Simulation summary

At the DFT-r2SCAN level, MnCo3Si4 (R3) shows a shear modulus of 140 GPa and a Young's modulus of 349 GPa. At the r²SCAN+rVV10 level, rhombohedral PbSnTe2(21-34) (R-3m) shows a surface energy of 0.4 J/m2. At the HSE06, on the structure from r²SCAN+U level, monoclinic NiO6Si2Zn (C2/c) shows an electronic permittivity of 3.04. At the DFT-r2SCAN level, tetragonal Ag2CdGeSe4 (I-4) shows a volume of 26 Å³/atom. At the DFT-HSE06 level, BaAg2GeS4 (I-42m) shows a calculated band gap of 1.6 eV. Measurements on it find a band gap of 2.02 eV (tetragonal). At the DFT-r2SCAN level, cubic AlCZr3 (Pm-3m) shows a bulk modulus of 142 GPa. According to Boltzmann equation in the hybrid HSE06, tetragonal As2CuGa3Se2 (P-4m2) has a share of the lattice thermal conductivity that is tunnelling between modes at 300 K by the Boltzmann equation in HSE06 of 1.00 %, a ratio of the best direction's lattice thermal conductivity to the worst's at 300 K by the Boltzmann equation in HSE06 of 1.90, a lattice thermal conductivity in its worst direction at 300 K by the Boltzmann equation in HSE06 of 6.09 W/(m K), a mean width of the phonons, as a share of their frequency, at 300 K by the Boltzmann equation in HSE06 of 1.23 % and a mean lattice thermal conductivity in HSE06 at 300 K of 9.75 W/(m K). According to r²SCAN+rVV10, tetragonal Bi2CsPt2(103) (I4/mmm) (remark: perhaps lowered by a distortion) has a surface energy of 0.3 J/m2.